the gas-phase dissociative electron attachment e⁻ + Ti(OEt)3 → Ti(OEt)2⁻ + OEt
functional: ωB97M-V//ωB97X-D3(BJ)
remark: not checked against measurements; a structure keeps a stray imaginary mode
thermodynamic threshold energy at 0 K: 3.93 eV

gas-phase ion-pair formation e⁻ + Ti(MeCp)I3 → Ti(MeCp)I2⁺ + I⁻ + e⁻
functional: PBE0-D3(BJ)//ωB97X-D3(BJ)
remark: not checked against measurements
thermodynamic threshold energy at 0 K: 6.67 eV

the gas-phase dissociative electron attachment e⁻ + CoOI → CoO⁻ + I
functional: CCSD(T)//ωB97X-D3(BJ)
remark: not checked against measurements; a ground state's spin is unsure
thermodynamic threshold energy at 0 K: 1.20 eV

gas-phase dissociative electron attachment e⁻ + EtCOOH → CH3CH2CO2⁻ + H, parent molecule: propionic acid
functional: CCSD(T)//ωB97X-D3(BJ)
remark: not checked against measurements
thermodynamic threshold energy at 0 K: 1.39 eV

dissociative electron attachment to gas-phase PH2(CF3) producing PH2⁻ and CF3
functional: r²SCAN-D4//ωB97X-D3(BJ)
remark: not checked against measurements
thermodynamic threshold energy at 0 K: 1.69 eV

gas-phase dissociative electron attachment e⁻ + SnMe2(vinyl) → SnMe(vinyl)⁻ + CH3
functional: CCSD(T)//ωB97X-D3(BJ)
remark: not checked against measurements
thermodynamic threshold energy at 0 K: 0.66 eV

the gas-phase dissociative ionization e⁻ + ZnCl2(PMe3) → ZnCl2⁺ + PMe3 + 2 e⁻
functional: ωB97M-V//ωB97X-D3(BJ)
remark: not checked against measurements
thermodynamic threshold energy at 0 K: 12.74 eV

the gas-phase dissociative ionization e⁻ + Ru(CO)3(NMe3) → Ru(CO)3 + NMe3⁺ + 2 e⁻
functional: PBE0-D3(BJ)//ωB97X-D3(BJ)
remark: not checked against measurements
thermodynamic threshold energy at 0 K: 9.13 eV

gas-phase dissociative ionization e⁻ + SnEt → Sn + C2H5⁺ + 2 e⁻
functional: r²SCAN-D4//ωB97X-D3(BJ)
remark: not checked against measurements; an atom's spin-orbit lowering may be too small
thermodynamic threshold energy at 0 K: 10.16 eV

the gas-phase dissociative ionization e⁻ + OCH2CF3 → CF3CH2 + O⁺ + 2 e⁻, parent molecule: 2,2,2-trifluoroethoxyl radical
functional: CCSD(T)//ωB97X-D3(BJ)
remark: not checked against measurements
thermodynamic threshold energy at 0 K: 17.31 eV

dissociative electron attachment to gas-phase HfCl4(AsH3) producing HfCl4⁻ and AsH3
functional: PBE0-D3(BJ)//ωB97X-D3(BJ)
remark: not checked against measurements
thermodynamic threshold energy at 0 K: -0.80 eV

the gas-phase dissociative electron attachment e⁻ + CrO2(NH2)2 → CrO(NH2)2⁻ + O
functional: CCSD(T)//ωB97X-D3(BJ)
remark: not checked against measurements; a large triples correction; a structure keeps a stray imaginary mode
thermodynamic threshold energy at 0 K: 4.09 eV

the gas-phase ion-pair formation e⁻ + ZnMe(dmp) → Zn(dmp)⁺ + CH3⁻ + e⁻, dmp: 3-dimethylaminopropyl
functional: ωB97M-V//ωB97X-D3(BJ)
remark: not checked against measurements
thermodynamic threshold energy at 0 K: 8.80 eV

dissociative (e,2e) reaction of gas-phase Mg(SiH3)Cl leading to neutral Mg(SiH3) and the Cl⁺ ion
functional: PBE0-D3(BJ)//ωB97X-D3(BJ)
remark: not checked against measurements
thermodynamic threshold energy at 0 K: 17.69 eV

gas-phase dissociative ionization e⁻ + EtPO3H2 → CH3CH2PO2OH⁺ (rearranged) + H + 2 e⁻, parent molecule: ethylphosphonic acid
functional: B2GP-PLYP-D3(BJ)//ωB97X-D3(BJ)
remark: not checked against measurements
thermodynamic threshold energy at 0 K: 12.10 eV

gas-phase dissociative ionization e⁻ + SeMe(SiH3) → Se(SiH3)⁺ + CH3 + 2 e⁻
functional: PBE0-D3(BJ)//ωB97X-D3(BJ)
remark: not checked against measurements
thermodynamic threshold energy at 0 K: 11.70 eV

e + FeF2(CO) → F + FeF(CO)+ + 2e (dissociative ionization, gas phase)
functional: r²SCAN-D4//ωB97X-D3(BJ)
remark: not checked against measurements
thermodynamic threshold energy at 0 K: 13.00 eV

gas-phase dissociative electron attachment e⁻ + AlCl2(OMe) → AlCl(OMe)⁻ + Cl
functional: ωB97M-V//ωB97X-D3(BJ)
remark: not checked against measurements
thermodynamic threshold energy at 0 K: 3.05 eV

gas-phase ion-pair formation e⁻ + MoCp2H → MoCpH⁺ + Cp⁻ + e⁻
functional: B2GP-PLYP-D3(BJ)//ωB97X-D3(BJ)
remark: not checked against measurements
thermodynamic threshold energy at 0 K: 9.75 eV

the gas-phase dissociative ionization e⁻ + ReCl → Re + Cl⁺ + 2 e⁻
functional: ωB97M-V//ωB97X-D3(BJ)
remark: not checked against measurements; includes a large, rough spin-orbit shift; a ground state's spin is unsure
thermodynamic threshold energy at 0 K: 16.36 eV

e + Rh(NH2)2 → NH2 + Rh(NH2)+ + 2e (dissociative ionization, gas phase)
functional: PBE0-D3(BJ)//ωB97X-D3(BJ)
remark: not checked against measurements
thermodynamic threshold energy at 0 K: 10.24 eV

gas-phase ion-pair formation e⁻ + GaCl2(Me-amd) → GaCl(Me-amd)⁺ + Cl⁻ + e⁻, Me-amd: N,N'-dimethylacetamidinato
functional: ωB97M-V//ωB97X-D3(BJ)
remark: not checked against measurements
thermodynamic threshold energy at 0 K: 6.96 eV

gas-phase dissociative ionization e⁻ + nOctSH → CH2CH2CH2CH2CH2CH2SH + C2H5⁺ + 2 e⁻, parent molecule: 1-octanethiol
functional: B2GP-PLYP-D3(BJ)//ωB97X-D3(BJ)
remark: not checked against measurements
thermodynamic threshold energy at 0 K: 11.72 eV

gas-phase dissociative electron attachment e⁻ + Ti(iPr)Cl3 → Ti(iPr)Cl2⁻ (rearranged) + Cl
functional: B2GP-PLYP-D3(BJ)//ωB97X-D3(BJ)
remark: not checked against measurements
thermodynamic threshold energy at 0 K: 3.09 eV